Computed values

We ran vdW-DF-C09 on Ge2V2Te5 (space group P-3m1) (ordered, space group P-3m1, 43% unlike pairs) and found that its magnetization M is 0.5 μB/atom.

We ran PBEsol on MnGeO3 ilmenite ((0001) plane strained biaxially by +1.6%) and found that its magnetization M is 0.0 μB/atom.

We ran r2SCAN on NiMn (space group P4/mmm) (-0.75% [001] uniaxial strain) and found that its magnetization M is 0.0 μB/atom.

When Ca2ZrVO6 (space group P4/mmm) is calculated with PBEsol (remark: doubtful), the magnetization M is 0.1 μB/atom.

When Ba2FeNbO6 (space group P4/mmm) (+3.6% [001] uniaxial strain) is calculated with HSE03 (remark: not the ground state), the magnetization M is 0.5 μB/atom.

We ran WC on TaMnRuAl (space group F-43m) and found that its magnetization M is 0.2 μB/atom.

We ran optB88-vdW on Co3Pd (space group C2/m) (-1.5% biaxial strain in the (001) plane) and found that its magnetization M is 1.3 μB/atom.

We ran r2SCAN on ordered Ba0.5Sr0.5RuO3 (space group Imm2) and found that its magnetization M is 0.4 μB/atom.

When AlB2-type CrB2 (space group P6/mmm) is calculated with PBE, the magnetization M is 0.4 μB/atom.

When VCl3 (space group R-3) is calculated with rVV10 (remark: not the ground state), the magnetization M is 0.0 μB/atom.

When WCo5 (space group Pmmm) is calculated with PBEsol, the magnetization M is 0.9 μB/atom.

When PdCoNi6 (space group P4/mmm) is calculated with PBEsol, the magnetization M is 0.7 μB/atom.

We ran vdW-DF2 on MnFeCoPt (space group Pmm2) and found that its magnetization M is 0.0 μB/atom.

We ran revPBE on Fe3Co2Mn (space group P-3m1) ((0001) plane strained biaxially by +1.5%) and found that its magnetization M is 2.2 μB/atom.

We ran PBEsol on CoAg2Cu (space group Ama2) (+1% uniaxial strain along [010]) and found that its magnetization M is 0.4 μB/atom.

We ran r2SCAN on Sb2TiAlO6 (space group Pmm2) and found that its magnetization M is 0.1 μB/atom.